DFT results

amorphous Y2Si2O7, reaction Y-O + NH3 → Y-NH2 + H-O of one molecule with one Y-O bond, at one 2.3 Å bond picked as typical, with the attacked Y bonded to 7 O, and the leaving O to 1 Si and 3 Y at angles of 98°, 105° and 129° to the bond, before the molecule comes by r²SCAN+rVV10 (remark: a learned potential made the glass) -> Bader charge of the attacked Y 2.29 e, Bader charge of the leaving O -1.56 e